Compound	Space group	System	Method	Remark	Result
CoSi₂	Fm-3m	fluorite structure, uniaxial tension along [110], all other stress components relaxed	PBEsol	-	σ_true at 1% tensile strain 2.16 GPa; σ_true at 2.5% tensile strain 5.62 GPa; σ_true at 5% tensile strain 11.6 GPa; σ_true at 7.5% tensile strain 17.1 GPa; σ_true at 10% tensile strain 22.1 GPa; σ_true at 12.5% tensile strain 26.0 GPa
AsGa	F-43m	constant hydrostatic P = −2 GPa, tension ∥ [111], other σ_ij relaxed, σ and ε referenced to the state under P alone	RPBE	-	σ_true at 13.8% tensile strain 7.16 GPa; σ_true at 15% tensile strain 6.86 GPa
Ge	Fd-3m	pulled along [100] under a steady isostatic pressure of 8 GPa, otherwise free to deform, stress and strain zeroed after pressurization	PBEsol	-	σ_true at 15% tensile strain 15.5 GPa; σ_true at 17.5% tensile strain 16.9 GPa; σ_true at 20% tensile strain 18.1 GPa; σ_true at 21.4% tensile strain 18.4 GPa
Ga₂O₃	C2/m	β-Ga₂O₃ prototype, setting b < c < a, β = 104°, tensile axis ∥ [100], other σ_ij = 0	RPBE	-	σ_true at 10% tensile strain 5.47 GPa
CSi	P6₃mc	4H, loaded perpendicular to the (11-20) planes, transverse cell dimensions clamped	r2SCAN	-	σ_true at 1.2% tensile strain 6.10 GPa; σ_true at 3% tensile strain 14.5 GPa; σ_true at 6% tensile strain 26.6 GPa; σ_true at 9% tensile strain 36.5 GPa; σ_true at 12% tensile strain 44.3 GPa; σ_true at 15% tensile strain 50.1 GPa
NTa	P-6m2	WC structure, uniaxial tensile stress along [0001] superimposed on a constant 8 GPa hydrostatic pressure, stress and strain measured from the pressurized state	RPBE	-	σ_true at 15% tensile strain 83.4 GPa
Si	Fd-3m	ordered alloy formed by replacing 1 out of every 16 Si atoms with Sn, neutral Si₁₅Sn supercell, space group F-43m, uniaxial tension along [111], all other stress components relaxed	PBEsol	-	σ_true at 1% tensile strain 1.63 GPa; σ_true at 2.5% tensile strain 4.00 GPa; σ_true at 5% tensile strain 7.74 GPa; σ_true at 7.5% tensile strain 11.1 GPa; σ_true at 10% tensile strain 14.0 GPa; σ_true at 12.5% tensile strain 16.3 GPa
Au	Fm-3m	tensile loading in the [100] direction, uniaxial stress state	r2SCAN	past the first instability in r2SCAN	σ_true at 10% tensile strain 4.99 GPa; σ_true at 12.5% tensile strain 6.45 GPa; σ_true at 15% tensile strain 7.94 GPa; σ_true at 17.5% tensile strain 9.34 GPa; σ_true at 20% tensile strain 10.5 GPa; σ_true at 22.5% tensile strain 11.4 GPa
InP	F-43m	tensile loading in the [210] direction, uniaxial stress state	PBEsol	-	σ_true at 15% tensile strain 9.74 GPa; σ_true at 17.5% tensile strain 10.7 GPa; σ_true at 20% tensile strain 11.2 GPa; σ_true at 21% tensile strain 11.3 GPa; σ_true at 22.5% tensile strain 11.3 GPa
Ta	Im-3m	under uniaxial strain perpendicular to (100), in-plane lattice parameters fixed	RPBE	-	σ_true at 1.2% tensile strain 2.87 GPa; σ_true at 3% tensile strain 6.85 GPa; σ_true at 6% tensile strain 12.6 GPa; σ_true at 9% tensile strain 17.1 GPa; σ_true at 12% tensile strain 20.7 GPa; σ_true at 15% tensile strain 23.7 GPa
AlN	P6₃mc	ordered alloy formed by replacing 1 out of every 2 Al atoms with Sc, wurtzite, charge-neutral AlScN₂ supercell, space group P3m1, Sc occupying entire (0001) planes, uniaxial tension along [0001], other stress components relaxed	PBEsol	-	σ_true at 15% tensile strain 24.9 GPa; σ_true at 17.5% tensile strain 28.1 GPa; σ_true at 20% tensile strain 29.8 GPa; σ_true at 21.2% tensile strain 29.9 GPa; σ_true at 22.5% tensile strain 29.7 GPa; σ_true at 25% tensile strain 27.9 GPa
Ir	Fm-3m	constant hydrostatic P = −2 GPa, tension ∥ [100], other σ_ij relaxed, σ and ε referenced to the state under P alone	RPBE	-	σ_true at 1% tensile strain 4.20 GPa; σ_true at 2.5% tensile strain 10.4 GPa; σ_true at 5% tensile strain 19.7 GPa; σ_true at 7.5% tensile strain 27.5 GPa; σ_true at 10% tensile strain 33.8 GPa
Cu	Fm-3m	in uniaxial strain normal to (110), lateral lattice held	RPBE	-	σ_true at 1.2% tensile strain 2.24 GPa; σ_true at 3% tensile strain 5.13 GPa; σ_true at 6% tensile strain 8.83 GPa; σ_true at 9% tensile strain 11.4 GPa; σ_true at 12% tensile strain 13.2 GPa
Ti	P6₃/mmc	tensile loading in the [0001] direction, uniaxial stress state	r2SCAN	in r2SCAN the structure is unstable, or nearly so, even before it's strained; sensitive to the electronic smearing	σ_true at 45% tensile strain 25.5 GPa; σ_true at 47.5% tensile strain 25.2 GPa; σ_true at 50% tensile strain 24.9 GPa
Al2O3	R-3c	corundum-type structure, in tension along [0001], other stresses relaxed	PBEsol	past the first instability in r2SCAN	σ_true at 15% tensile strain 55.5 GPa; σ_true at 17.5% tensile strain 61.1 GPa; σ_true at 20% tensile strain 63.6 GPa; σ_true at 21.2% tensile strain 62.9 GPa; σ_true at 22.5% tensile strain 61.6 GPa
BaO₃Ti	P4mm	tetragonal perovskite structure, in tension along [001], other stresses relaxed	RPBE	in r2SCAN the structure is unstable, or nearly so, even before it's strained	σ_true at 10% tensile strain 0.92 GPa; σ_true at 12.5% tensile strain 1.32 GPa; σ_true at 15% tensile strain 1.83 GPa; σ_true at 17.5% tensile strain 2.58 GPa; σ_true at 20% tensile strain 3.45 GPa; σ_true at 22.5% tensile strain 4.50 GPa
CTa	Fm-3m	tensile loading in the [100] direction, uniaxial stress state	RPBE	past the first instability in r2SCAN	σ_true at 7.5% tensile strain 32.2 GPa; σ_true at 10% tensile strain 36.5 GPa; σ_true at 12.5% tensile strain 38.6 GPa; σ_true at 15% tensile strain 38.8 GPa; σ_true at 17.5% tensile strain 38.2 GPa; σ_true at 20% tensile strain 37.0 GPa
Ru	P63/mmc	in tension along [2-1-10], other stresses relaxed	PBEsol	-	σ_true at 1% tensile strain 5.03 GPa; σ_true at 2.5% tensile strain 11.8 GPa; σ_true at 5% tensile strain 21.0 GPa; σ_true at 7.5% tensile strain 27.4 GPa; σ_true at 10% tensile strain 31.2 GPa; σ_true at 12.5% tensile strain 32.1 GPa
Mo	Im-3m	tensile loading in the [111] direction, uniaxial stress state	r2SCAN	-	σ_true at 15% tensile strain 24.9 GPa; σ_true at 17.5% tensile strain 27.8 GPa; σ_true at 20% tensile strain 30.0 GPa
Al	Fm-3m	pulled along [100] under a steady isostatic pressure of 8 GPa, otherwise free to deform, stress and strain zeroed after pressurization	PBEsol	past the first instability in r2SCAN	σ_true at 47.5% tensile strain 21.0 GPa; σ_true at 50% tensile strain 20.8 GPa
NTi	Fm-3m	pulled along [100] under a steady isostatic pressure of 4 GPa, otherwise free to deform, stress and strain zeroed after pressurization	PBEsol	-	σ_true at 1% tensile strain 6.23 GPa; σ_true at 2.5% tensile strain 14.1 GPa; σ_true at 5% tensile strain 24.3 GPa; σ_true at 7.5% tensile strain 31.7 GPa
O₂Si	P3₁21	α-quartz type, under purely uniaxial tensile stress along [10-10]	RPBE	-	σ_true at 1% tensile strain 0.90 GPa; σ_true at 2.5% tensile strain 2.46 GPa; σ_true at 3.8% tensile strain 4.09 GPa; σ_true at 5% tensile strain 5.81 GPa; σ_true at 7.5% tensile strain 9.51 GPa; σ_true at 10% tensile strain 13.3 GPa
W	Im-3m	tensile loading in the [110] direction, uniaxial stress state	RPBE	-	σ_true at 15% tensile strain 38.3 GPa; σ_true at 17.5% tensile strain 42.0 GPa; σ_true at 20% tensile strain 44.8 GPa
Si₂W	I4/mmm	structure type C11b, tensile axis [001], superposed hydrostatic tension held at 2 GPa, other stresses relaxed, hydrostatic state taken as zero stress and strain	r2SCAN	past the first instability in r2SCAN	σ_true at 10% tensile strain 33.0 GPa; σ_true at 12.5% tensile strain 35.9 GPa; σ_true at 15% tensile strain 37.1 GPa; σ_true at 16.2% tensile strain 37.4 GPa; σ_true at 17.5% tensile strain 37.1 GPa; σ_true at 20% tensile strain 36.1 GPa
Rh	Fm-3m	under a constant hydrostatic tension of 2 GPa, in tension along [111], other stresses relaxed, stress and strain counted from the hydrostatic state	PBEsol	-	σ_true at 1% tensile strain 4.86 GPa; σ_true at 2.5% tensile strain 11.5 GPa; σ_true at 5% tensile strain 20.8 GPa; σ_true at 7.5% tensile strain 28.1 GPa
O₃SrTi	Pm-3m	cubic perovskite structure, in tension along [100], other stresses relaxed	RPBE	in r2SCAN the structure is unstable, or nearly so, even before it's strained	σ_true at 15% tensile strain 17.2 GPa; σ_true at 17.5% tensile strain 17.9 GPa; σ_true at 20% tensile strain 18.3 GPa; σ_true at 22.5% tensile strain 18.5 GPa; σ_true at 25% tensile strain 18.4 GPa; σ_true at 27.5% tensile strain 18.1 GPa
NiSi	Pnma	MnP-type structure, axes b < a < c, in uniaxial strain normal to (100), lateral lattice held	RPBE	not well converged with the k-mesh, so an early peak may not be real	σ_true at 18% tensile strain 24.5 GPa; σ_true at 21% tensile strain 24.9 GPa; σ_true at 24% tensile strain 24.4 GPa
Co	P63/mmc	under a constant hydrostatic pressure of 8 GPa, in tension along [2-1-10], other stresses relaxed, stress and strain counted from the hydrostatic state	r2SCAN	-	σ_true at 4.1% tensile strain 5.05 GPa; σ_true at 4.4% tensile strain 4.63 GPa
AlRu	Pm-3m	tensile loading in the [111] direction, uniaxial stress state	PBEsol	past the first instability in r2SCAN	σ_true at 15% tensile strain 24.1 GPa; σ_true at 17.5% tensile strain 24.3 GPa; σ_true at 20% tensile strain 24.0 GPa; σ_true at 22.5% tensile strain 23.9 GPa; σ_true at 25% tensile strain 24.1 GPa; σ_true at 27.5% tensile strain 24.0 GPa
MoSi2	I4/mmm	C11b structure, in tension along [110], other stresses relaxed	r2SCAN	past the first instability in r2SCAN	σ_true at 12.5% tensile strain 34.8 GPa; σ_true at 15% tensile strain 37.6 GPa; σ_true at 17.5% tensile strain 39.4 GPa; σ_true at 20% tensile strain 40.3 GPa; σ_true at 22.5% tensile strain 40.4 GPa; σ_true at 25% tensile strain 39.8 GPa
GaN	P6₃mc	ordered alloy formed by replacing 1 out of every 4 Ga atoms with Sc, wurtzite, charge-neutral Ga₃ScN₄ supercell, space group P3m1, Sc occupying entire (0001) planes, uniaxial tension along [0001], other stress components relaxed	r2SCAN	-	σ_true at 1% tensile strain 2.72 GPa; σ_true at 2.5% tensile strain 6.93 GPa; σ_true at 5% tensile strain 13.8 GPa; σ_true at 7.5% tensile strain 20.2 GPa; σ_true at 10% tensile strain 25.6 GPa; σ_true at 12.5% tensile strain 29.2 GPa
C	Fd-3m	tensile loading in the [110] direction, uniaxial stress state	RPBE	-	σ_true at 15% tensile strain 98.7 GPa; σ_true at 17.5% tensile strain 104.9 GPa